HSE12 predicts that KNaSmTaO$_{5}$ (100) (P4/nmm) (5.7 Å film) has an IP of 6.3 eV.

HSE06 gives a (010)-oriented surface of cadmium zinc selenide (CdZn$_{2}$Se$_{3}$) (Cc) (6.1 Å film) an IP of 6.2 eV.

mBEEF gives Ga$_{2}$AlNAs$_{2}$ (010) (Cm) (3.7 Å film) an IP of 5.9 eV.

HISS+SOC predicts that a (010)-oriented surface of yttrium sulfide (YS$_{2}$) (C2/m) (4.3 Å film) has an IP of 6.4 eV.

rVV10 predicts that an isolated sheet of Pt$_{2}$SSe$_{3}$ (P2$_{1}$/m) (1 layer) has an IP of 5.9 eV.

HSE06 predicts that double perovskite Sr$_{2}$ScNbO$_{6}$ (010) (P2$_{1}$/c) (8.5 Å film) has an IP of 6.8 eV.

PBEsol predicts that Ag$_{2}$HgSnS$_{3}$Te (010) (Cm) (12.3 Å film) has an IP of 5.7 eV.

SOGGA gives InAl$_{3}$N$_{2}$P$_{2}$ (11$\bar{2}$0) (P3m1) (8.8 Å film) an IP of 4.7 eV.